Simulation summary

## Fe (space group Fm-3m)
HSE results
largest spin moment on one atom: 2.928 μB
experiment: Fe (γ (fcc), Fm-3m): ordered moment 0.7 μB (for Fe, approximate, metastable γ-Fe at low temperature)

## Pb8S4Se3Te (space group P-1, No. 2), neutral missing S atom (VS) (site 2 of 2), 32-atom cell
HSE results
calculated widest gap near the Fermi level: 0.454 eV
calculated gap between filled and empty levels: 0.454 eV

## CuRh2O4 (space group Fd-3m, No. 227), neutral missing Cu atom (VCu), 28-atom cell, from the pure elements
r²SCAN results
defect formation energy: 1.43 eV

## K3H2F (space group I4/mmm, No. 139), neutral missing H atom (VH), 30-atom cell
HSE results
calculated widest gap near the Fermi level: 2.826 eV
calculated gap between filled and empty levels: 1.204 eV
net spin moment of the cell: 1 μB
largest spin moment on one atom: 0.021 μB

## WMo2SnS8 (space group P3m1, No. 156), neutral S-on-Mo antisite (SMo) (site 1 of 2), 36-atom cell, from the pure elements
HSE results
remark: doubtful: it includes the strain energy of another functional's geometry
defect formation energy: 5.79 eV

## Mg2Ir2LiZn3 (space group C222, No. 21)
r²SCAN results
mean distance from Li to its 12 nearest neighbours: 2.725 Å

## CaMg2Zn9 (space group C2/m, No. 12)
DFT-LDA results
density of states within about 0.4 eV of the Fermi level: 0.278 states/eV per atom

## LiLaAg2P2 (10-10) surface (space group P-3m1, No. 164), 7.4 Å film
r²SCAN results
remark: doubtful: it includes the strain energy of another functional's geometry
surface energy: 1.21 J/m2

## RuIrO4 (space group Cmmm), (010) surface, 12.6 Å film
r²SCAN results
surface energy: 1.57 J/m2

## BeAg2SiSe4 (space group I-4, No. 82)
GGA-PBEsol results
bulk modulus: 66 GPa

## BiSbSTe2 (space group Cm, No. 8), freestanding sheet, 1 layer
HSE06@PBE results
remark: doubtful
electron affinity: 3.86 eV

## HfPtCuIn (space group F-43m), (110) surface, 6.8 Å film
GGA-PBEsol results
remark: doubtful
density of states within about 0.2 eV of the Fermi level: 0.673 states/eV per atom

## Co3AgCu3 (11-20) surface (space group R3m, No. 160), 5.1 Å film
DFT-LDA results
work function: 4.37 eV

## LiRhSe2 (10-10) surface (space group P-3m1, No. 164), 9.8 Å film
PET-MAD-S 1.6 (machine-learned potential) results
surface energy: 0.79 J/m2

## MoMnFeGa (space group F-43m), (110) surface, 6.1 Å film
GGA-PBEsol results
mean distance to the nearest neighbour: 2.451 Å
distance between the film's outermost nuclei: 4.573 Å
shortest distance between two atoms: 2.401 Å

## VMoSi (space group P-62m, No. 189)
GGA-PBEsol results
energy of formation: -0.42 eV/atom

## Lu2Cr2CSi2 (space group Fmmm)
GGA-PBEsol results
volume: 14.8 Å³/atom

## ordered CsCl0.25I0.75 (space group Cmmm, No. 65), neutral native I interstitial (I(i)), 32-atom cell, from the pure elements
GAM results
remark: doubtful: it includes the strain energy of another functional's geometry
defect formation energy: 0.64 eV

## HfPdAu2 (001) surface (space group Pmmn, No. 59), 15.0 Å film
GGA-PBEsol results
surface energy: 1.57 J/m2

## TaNb2W2Mo (010) surface (space group Amm2, No. 38), 9.0 Å film
HSE results
calculated band gap: 0.00 eV

## ZrAuIn (space group P63/mmc), neutral Zr-on-Au antisite, 36-atom cell
GGA-PBEsol results
density of states within about 0.4 eV of the Fermi level: 0.539 states/eV per atom

## MnPdO4, Cl substituting for O (next to 2 Mn and 1 Pd) in a sheet, 1 in 24
r²SCAN results
remark: not the ground state; doubtful
electron affinity: 6.25 eV

## BiGaO3 (space group R-3, No. 148)
r²SCAN results
lattice constant a: 5.128 Å

## Ti7GaN2 (space group Fm-3m), O substituting for N, 1 in 8
r²SCAN+D3(BJ)-ATM results
substitution energy: -1.72 eV